Simulation summary

[DFT-r2SCAN] fcc Rh Σ5 (310)[001] symmetric tilt grain boundary with Mn segregant, substitutional at Rh site, 1.09 solute atoms/nm²: shortest Mn–Rh interatomic distance = 2.69 Å, Bader charge on the manganese solute = 0.96 e, dilation normal to the GB plane relative to the clean GB = 0.01 Å, local magnetic moment on the Mn solute = 4.09 Bohr magnetons